Simulation summary

PBEsol predicts that rhombohedral thorium nitride Th2N (#166) has a ρ of 11.88 g/cm3, an energy relative to competing phases of 221 meV per atom and a density of states at the Fermi level of 1.39 per eV per atom. r2SCAN predicts that trigonal cesium copper sulfide CsCu3S2 (#164) has a ρ of 3.93 g/cm3, an energy relative to competing phases of -36 meV per atom and an energy of cohesion of 3.67 eV/atom. r2SCAN predicts that hexagonal lithium platinum antimonide LiPtSb (#194) has a ρ of 10.13 g/cm3, an energy relative to competing phases of 87 meV per atom, an energy of cohesion of 3.90 eV/atom and a density of states at the Fermi level of 0.31 per eV per atom. r2SCAN gives rhombohedral indium aluminum fluoride InAlF6 (#148) a ρ of 4.24 g/cm3, an energy relative to competing phases of 0 meV per atom and an energy of cohesion of 4.75 eV/atom. r2SCAN gives orthorhombic KScC2N4 (#60) a ρ of 2.39 g/cm3, an energy relative to competing phases of -65 meV per atom and an energy of cohesion of 5.75 eV/atom. r2SCAN predicts that orthorhombic cesium nickel arsenide Cs2NiAs2 (#63) has a ρ of 4.87 g/cm3 and an energy of cohesion of 2.90 eV/atom. r2SCAN+rVV10 predicts that trigonal SnGe2Te3 (#156) has a ρ of 6.23 g/cm3, an energy relative to competing phases of 28 meV per atom and an energy of cohesion of 3.30 eV/atom. r2SCAN predicts that orthorhombic Ag-Au-Bi compound Ag4Au2Bi (#63) has a ρ of 12.45 g/cm3, an energy relative to competing phases of 53 meV per atom, an energy of cohesion of 2.95 eV/atom and a density of states at the Fermi level of 0.31 per eV per atom. r2SCAN gives orthorhombic Pr-Th-Os-Tl compound Pr22ThOs7Tl4 (#36) a ρ of 9.09 g/cm3, an energy relative to competing phases of 20 meV per atom and a density of states at the Fermi level of 0.86 per eV per atom. r2SCAN+rVV10 gives CaCu2SnGeTe4 (Cm) a ρ of 6.10 g/cm3, an energy relative to competing phases of 96 meV per atom and an energy of cohesion of 3.54 eV/atom. r2SCAN gives half-Heusler magnesium silver antimonide a ρ of 5.71 g/cm3, an energy relative to competing phases of 35 meV per atom and an energy of cohesion of 2.63 eV/atom. r2SCAN+rVV10 predicts that monoclinic ruthenium arsenide RuAs4 (#15) has a ρ of 6.89 g/cm3 and an energy of cohesion of 4.02 eV/atom.